First-principles data

amorphous SiO2 with 4.1 OH per nm², H2O adsorbed on a full inhibitor layer of trimethoxy(propyl)silane (bound by Si(nPr)(OMe)3 + H* → SiC5H13O2* + CH4O; 2.8 per nm²), 1.45 nm² cell by transition-state theory on optB88-vdW//r²SCAN+rVV10 (remark: r2SCAN+rVV10 missed its lab check on layers' densities and losses; one patch of a glass that a learned potential made; the slab has a lower form) -> Arrhenius activation energy of molecular desorption (250 °C) 0.33 eV, log10 of the rate constant of molecular desorption in s⁻¹ (150 °C) 12.0, log10 of the rate constant of molecular desorption in s⁻¹ (250 °C) 12.8
Si(110) with H termination away from the reaction site, reaction SiH2Cl* → SiH* + HCl(g) (elimination from an adsorbed fragment; the group's Cl leaves with one of its own H atoms) at two bonded surface atoms (Si-SiH2Cl and Si-H), periodic surface cell, 1.25 nm² by transition-state theory on RPBE//r²SCAN+rVV10 (remark: not checked against measurements; the products lie above the transition state) -> log10 of the rate constant of crossing the barrier in s⁻¹ (400 °C) -4.8, log10 of the rate constant of crossing the barrier in s⁻¹ (600 °C) -0.6, log10 of the rate constant of crossing the barrier in s⁻¹ (800 °C) 2.0, log10 of the rate constant of crossing the barrier in s⁻¹ (1000 °C) 3.8
substitutional nitrogen impurity (N_O) in low-density (4.75 g cm⁻³) amorphous InGaZnO4, O site originally coordinated by Ga (1.86 Å) and three Zn (1.96, 2.00 and 2.07 Å) by HSE06 (relaxed in HSE06) (remark: a learned potential made the glass; not checked against measurements, and a related check on crystals missed; one site in one model) -> transition level below conduction band (+1/0) 1.51 eV, transition level below conduction band (0/-1) 1.08 eV, transition level above valence band (+1/-1) 1.01 eV, transition level above valence band (+1/0) 0.79 eV, transition level above valence band (0/-1) 1.23 eV
(21-33) twin in hcp Ru by RPBE (remark: the same calculation in r2SCAN missed its lab check) -> grain boundary energy 1.749 J/m²
a free-standing (011) film of 8 cation layers cut from polar orthorhombic (Pca21) HfO2, polar axis c, with 3 HF taken up on each face per 37 Å² cell by r²SCAN+rVV10 (remark: not checked against measurements) -> spacing between cation layers 1 and 2 (counted from the polarization's positive face) 1.657 Å, spacing between cation layers 2 and 3 (counted from the polarization's positive face) 1.821 Å, spacing between cation layers 3 and 4 (counted from the polarization's positive face) 1.789 Å, spacing between cation layers 4 and 5 (counted from the polarization's positive face) 1.802 Å, spacing between cation layers 5 and 6 (counted from the polarization's positive face) 1.776 Å, spacing between cation layers 6 and 7 (counted from the polarization's positive face) 1.789 Å
clean Mo(110), H2 adsorbed on a full inhibitor layer of pyrrole (bound by pyrrole → C4H4N* + ½ H2; 4.6 per nm²), simulation cell cross-section 1.54 nm² by r²SCAN+rVV10 (remark: this method missed its lab check on layers' densities and losses) -> molecular adsorption energy (negative if bound) -0.08 eV